Calculated properties

Q: What does HSEsol+SOC give for AuPd₂In₃ (No. 123)?
A: The theoretical band gap E_g is 0.00 eV.

Task: estimate the HSE result for half-Heusler LiAlSi.
Answer: theoretical band gap E_g 0.49 eV

Q: What does HSE give for NaAcTe2 (P63/mmc)?
A: The theoretical band gap E_g is 2.16 eV.

Q: What does HSE give for MgZn₅O₆ (No. 164) (P = 12 GPa)?
A: The theoretical band gap E_g is 3.46 eV.

Task: estimate the B3PW91 result for Sc2TlO4F (C2/m).
Answer: theoretical band gap E_g 3.33 eV

Task: estimate the r²SCAN result for Ba₂LaNbO₆ (No. 148).
Answer: theoretical band gap E_g 3.69 eV

Q: What does r²SCAN give for Ga2B2AsP3 (Pm) (on the lattice of Al2B2AsP3)?
A: The theoretical band gap E_g is 0.51 eV.

Q: What does HSE give for ZrTa₂Rh₉ (No. 164) (+2% [112̄0] uniaxial strain, lateral dimensions fixed)?
A: The theoretical band gap E_g is 0.00 eV.

Q: What does HSE give for SrCaZnS₃ (No. 15)?
A: The theoretical band gap E_g is 3.19 eV.

Q: What does HISS give for Ba₂Sr₂Ag₄Sb₃As (No. 8)?
A: The theoretical band gap E_g is 0.68 eV.

Task: estimate the GGA-PBEsol result for Na₂Li₂CaP₂ (No. 166).
Answer: theoretical band gap E_g 1.19 eV

Task: estimate the mBJ result for ZnIn₂SiN₄ (No. 121).
Answer: theoretical band gap E_g 1.92 eV